Computed values

transition-state theory on PBEsol with r²SCAN+rVV10's prefactor gives a single W adatom on the Mo(110) surface whose outermost layer is one-quarter Si (remark: not checked against measurements; the added element's arrangement is assumed; the prefactor is assumed, and may be tenfold off) a rate per path of exchange with a surface atom (25 °C) of 0.99 s⁻¹, a rate per path of exchange with a surface atom (100 °C) of 320 s⁻¹, a rate per path of exchange with a surface atom (250 °C) of 240000 s⁻¹ and a rate per path of exchange with a surface atom (400 °C) of 9.1e+06 s⁻¹.
transition-state theory on PBEsol with r²SCAN+rVV10's prefactor gives a single W atom adsorbed on Cu(100) at a biaxial strain of −1.5% (remark: not checked against measurements; functionals disagree on its spin; the prefactor is assumed, and may be tenfold off) a rate per path of exchange with a surface atom (25 °C) of 1.7 s⁻¹, a rate per path of exchange with a surface atom (100 °C) of 480 s⁻¹, a rate per path of exchange with a surface atom (250 °C) of 290000 s⁻¹ and a rate per path of exchange with a surface atom (400 °C) of 1e+07 s⁻¹.
transition-state theory on PBEsol with r²SCAN+rVV10's prefactor gives an individual W adatom on a one-atom-thick Ag overlayer lattice-matched to its W(110) substrate (remark: not checked against measurements; the clean slab's structure differs between functionals; the added element's arrangement is assumed; the prefactor is assumed, and may be tenfold off) a rate per path of exchange with a surface atom (25 °C) of 0.83 s⁻¹, a rate per path of exchange with a surface atom (100 °C) of 250 s⁻¹, a rate per path of exchange with a surface atom (250 °C) of 160000 s⁻¹ and a rate per path of exchange with a surface atom (400 °C) of 5.9e+06 s⁻¹.